First-principles data

| Compound | Symmetry | System | Theory | Remark | Result |
|---|---|---|---|---|---|
| MgSnIn₄Se₈ | R3m | neutral V_Se center (next to 3 In and 1 Sn), 28-atom supercell, elemental reference states | PBEsol | - | defect formation enthalpy ΔH_f 0.8 eV |
| SrPbTeO6 | P312 | neutral Sr interstitial, 27-atom cell | PBEsol | - | calculated maximum bandgap in the neighbourhood of the Fermi energy 1.022 eV; calculated gap between the highest occupied and lowest unoccupied levels 1.022 eV |
| Ba₂MgAs₂ | Cmc2₁ | Rb_Ba center (7-fold site), substitution level 1/12 | HSE06 | - | calculated gap between the highest occupied and lowest unoccupied levels 0.000 eV |
| Ga₃Al₂N₂P₃ | I4̄m2 | neutral N_P center (next to 4 Al), 50-atom supercell, elemental reference states | PET-OMat-S (machine-learned potential) | - | defect formation enthalpy ΔH_f -1.1 eV |
| La₂RhBi₄ | P4̄m2 | neutral Laᵢ center, supercell size: 28 atoms | r2SCAN | - | largest displacement of a host atom 2.713 Å |
| MgV₂HfO₆ | R3 | neutral v_Mg center, supercell size: 40 atoms | r2SCAN+D3(BJ)-ATM | - | calculated gap between the highest occupied and lowest unoccupied levels 0.000 eV |
| Sc₅Ir₃ | P1̄ | Ti_Sc center (site 2 of 3), substitution level 1/20 | HSE06 | - | DOS near E_F (about ±0.4 eV) 0.506 states/eV per atom |
| Ga₃AlAsSb₃ | P1 | neutral V_Al center, 32-atom supercell, elemental reference states | PBEsol | - | defect formation enthalpy ΔH_f 2.0 eV |
| V₂Ir₃Al(110) slab | P4/mmm | 7.9 Å slab | r2SCAN | - | calculated bandgap 0.0 eV |
| Tl2ReCl2Br4 | C2/m | (001) surface, 11.8 Å film | optB88-vdW | not the ground state | net magnetic moment μ 0.3 μB/atom |
| LiSrBi(100) slab | Pnma | 4.0 Å slab | MVS | - | conduction band minimum below the vacuum level 1.1 eV |
| RhPt₂ | I4/mmm | - | HSE06 | - | DOS near E_F (about ±0.4 eV) 1.174 states/eV per atom |
| CaAg₂Zn₂ | I4/mmm | neutral V_Zn center, supercell size: 25 atoms | HSE06 | - | DOS near E_F (about ±0.4 eV) 0.379 states/eV per atom |
| Y₂Ir₃Si₅ | C2/c | Al_Si center (site 1 of 3), substitution level 1/20 | optB88-vdW | - | DOS near E_F (about ±0.4 eV) 0.373 states/eV per atom |
| MgZn₂WO₆ | R3 | In_Zn center (3-fold site), substitution level 1/8 | DD-r2SCANH | - | calculated maximum bandgap in the neighbourhood of the Fermi energy 3.541 eV; total spin magnetic moment of the cell 1 μ_B; largest single-site spin moment (m_max) 0.180 μ_B |
| BaAl₂S₂Se₂ | Cccm | neutral V_Se center, 42-atom supercell, elemental reference states | HSE06 | - | defect formation enthalpy ΔH_f 3.6 eV |
| ilmenite NiTiO3 | R-3 | Re substituting for Ti, 1 in 8 | MGGAC | not the ground state; doubtful | largest single-site spin moment (m_max) 1.682 μ_B |
| Y₂Pt₃AlGe₄ | P4̄m2 | - | r2SCAN | - | DOS near E_F (about ±0.4 eV) 0.250 states/eV per atom |
| Al₅NAs₄ | Cm | - | optB86b-vdW | - | calculated maximum bandgap in the neighbourhood of the Fermi energy 0.615 eV; calculated gap between the highest occupied and lowest unoccupied levels 0.615 eV |
| Cd₃Zn₅S₆Te₂ | P3m1 | P_S center (site 2 of 6), substitution level 1/18 | Hartree-Fock | doubtful: the run may have ended in a false, metastable or unconverged electronic or spin state | total spin magnetic moment of the cell 0.000 μ_B; largest single-site spin moment (m_max) 0.252 μ_B |
| W₂Rh₃Co₃ | P6̄m2 | neutral W_Rh center, supercell size: 24 atoms | r2SCAN | - | DOS near E_F (about ±0.4 eV) 0.635 states/eV per atom; spin polarisation near the Fermi level -8.12 %; total spin magnetic moment of the cell 10.23 μ_B; largest single-site spin moment (m_max) 1.454 μ_B |
| RuP₃(001) slab | P1̄ | 18.1 Å slab | HSE06 | - | calculated bandgap 0.0 eV |
| Ga₆P₅As | P31m | N_P center (site 1 of 2), substitution level 1/15 | PBEsol | - | substitution energy E_sub 0.9 eV |
| MgZr₃(100) slab | Pmmn | 10.3 Å slab | r2SCAN | - | surface energy 1.5 J/m² |
| pyrite-type GeN2 | Pa-3 | (001) surface, 7.0 Å film | LDA | - | ionization potential (IP) 5.3 eV |
| 4Hb-TaS2 | P63/mmc | Pd substituting for Ta (site 1 of 2), 1 in 12 | HSE06+D3(BJ) | - | substitution energy E_sub 3.3 eV |
| yttrium disilicide (YSi₂) | P6/mmm | Ge_Si center, substitution level 1/16 | WC | - | DOS near E_F (about ±0.4 eV) 0.520 states/eV per atom |
| NiC2N2Se2 | C2/m | - | LDA | - | net magnetic moment μ 0.2 μB/atom |
| WSi₄C₅ | R3m | neutral V_Si center (site 2 of 4), supercell size: 40 atoms | PBEsol | - | DOS near E_F (about ±0.4 eV) 0.246 states/eV per atom |
| SrTe₂(100) slab | I4/mcm | 10.4 Å slab | HSE06 | - | mean NN distance 2.976 Å; height difference between the highest and lowest nuclei in the film 9.191 Å; minimum interatomic distance 2.762 Å |
| Ba₄SSe₃(112̄0) slab | R3̄m | 4.6 Å slab | PET-MAD-S 1.6 (machine-learned potential) | - | surface energy 0.6 J/m² |
| Ba2LaZrO6 | C2/m | neutral La-on-Ba antisite, 30-atom cell, from the pure elements | MS1 | doubtful: it includes the strain energy of another functional's geometry | defect formation enthalpy ΔH_f -3.7 eV |